Calculated properties

According to DFT-PBE, CrMoB4 (space group P-6m2) (on the lattice of WMoB4) has a density of states within about 0.4 eV of the Fermi level of 0.406 states/eV per atom.
According to DFT-r2SCAN, HfZr3AlN3 (space group #187) has a density of states within about 0.4 eV of the Fermi level of 0.246 states/eV per atom.
At the DFT-r2SCAN level, Ta4Ru2C3N3 (space group #189) (remark: doubtful) shows a density of states within about 0.4 eV of the Fermi level of 0.538 states/eV per atom.
At the DFT-r2SCAN level, TiVO4 (space group #109) (+2.25% (001) biaxial strain) shows a density of states within about 0.4 eV of the Fermi level of 0.284 states/eV per atom, a spin polarisation near the Fermi level of 99.02 % and a largest spin moment on one atom of 1.023 μB.